First-principles data

According to ωB97M-V/SMD//B3LYP-D4, the first transition state in the aqueous cleavage of the Si-F bond of Si(OH)3-F by OH⁻ (no further explicit waters, etchant at 1 mol/L, associative path; at this point: Si-O forms and H transfer) has a Si-F Wiberg bond order (bond to the leaving group) of 0.60, an intrinsic atomic orbital charge on the central Si of 1.98 e, an intrinsic atomic orbital charge on the leaving F of -0.60 e and a Si-O Wiberg bond order (forming bond) of 0.11.